| formula | symmetry | observed | theory | result |
|---|---|---|---|---|
| Ca2HfSnO6 | P4/mmm | - | PBE | conduction-band effective mass 0.31 m_e |
| ε-tantalum nitride | P6̄2m | TaN (phase not stated): formation enthalpy -252.3 kJ/mol (298 K) | PBE | E_form -1.2 eV/atom |